Task: estimate the r²SCAN result for AgLaPdPtAl2 (P2/c) (superlattice period 2 + 2).
Answer: mean distance from Pt to its 10 nearest neighbours 2.872 Å and mean distance from Pd to its 10 nearest neighbours 2.887 Å